First-principles data

With r²SCAN+rVV10, we obtain for the reaction Ga-O + HF → Ga-F + H-O of one molecule with one Ga-O bond in amorphous phase of InGaZnO$_4$ (at one 1.84 Å bond picked as typical, with the attacked Ga bonded to 4 O, and the leaving O to 2 Ga and 2 In at angles of 104°, 121° and 135° to the bond, in the product) (remark: a learned potential made the glass; other bonds change too; the molecule falls apart with no barrier; the attacked bond doesn't fully break) a Bader charge on the attacked Ga atom of 1.95 e, a net atomic charge of the leaving O from Bader analysis of -1.29 e, a Bader charge of the fluorine from the molecule of -0.80 e and a Bader charge on the transferred H atom of 0.61 e.